First-principles data

With PBEsol ΔSCF on r2SCAN+rVV10 geometries, we obtain for a surface Pd atom (bonded to H and 9 Pd; level with the adsorbate-free surface's top heavy atom; one of 4 alike) beside reacted H2 (split into 2 × H (on Pd)) on bare Pd(111) (coverage 0.95 per nm²) (remark: other products may be lower) a Pd 3d5/2 core-level binding energy relative to E$_F$ (calibrated against one experimental peak) of 335.00 eV and a palladium 3d5/2 core-electron binding energy shift (ΔCEBE) from the same level in the substrate of -0.08 eV.